First-principles data

1. Sr2ZrSnO6 [#87], uniaxial strain ∥ [001]: -0.8%: DFT-LDA energy relative to the unstrained cell 0.783 meV/atom, uniaxial stress, positive in tension -2.435 GPa
2. Li16Nb2N8O [R-3]: HSE06@PBE computed band gap 4.55 eV